Computed values

Ru substituting for Ti at the coherent interface of C54 TiSi2(001) with O-terminated α-quartz SiO2(0001), one solute atom per 0.59 nm², matched at 1:1 surface cells, rotated by 0.1°, SiO2 strained by -2.9% and -3.4%, with a the shortest axis and c the longest by r2SCAN (remark: not checked against measurements; an idealized interface, with no sites tried inside the SiO2; the host has moments that may be an artifact; the conductor would break within itself first; the fracture surfaces are metastable; the bare oxygen-rich face may have a lower form) -> surface segregation energy of a substitutional solute from bulk TiSi2 onto the TiSi2 fracture surface (< 0 when bound) -0.77 eV
P_Si at the coincidence-site interface between C54 TiSi2(001) and bilayer graphene, one solute atom every 0.59 nm², surface cells coinciding 1:4, rotation angle 0.1°, graphene strained -2.8%/-3.4%, a-shortest, c-longest axis setting by r²SCAN+rVV10 (remark: not checked against measurements; an idealized interface, with no sites tried inside the graphene; the fracture surfaces are metastable) -> surface segregation energy of a substitutional solute from bulk TiSi2 onto the TiSi2 fracture surface (< 0 when bound) -0.53 eV